DFT results

SevenNet-0 (machine-learned potential) gives the (11-20) facet of LuCuZnAs2 (lutetium copper zinc arsenide) (space group P3m1, trigonal) (8.1 Å thick) a surface energy of 0.75 J/m2.